Calculated properties

HfO4Zr (Pc, no. 7), Hf-site W neighboring Zr-site La, polar orthorhombic phase, Hf and Zr in alternate (001) planes, charge 0, spin 1/2, about C1 symmetry, nucleus: Zr with 7 O at 2.03 to 2.26 Å, 3.46 Å from the atom with the most spin | HSE06 | net spin on the atom (in its Voronoi cell) 0.004 electrons | net s spin on the atom (in its PAW sphere) 0.002 electrons | net d spin on the atom (in its PAW sphere) 0.003 electrons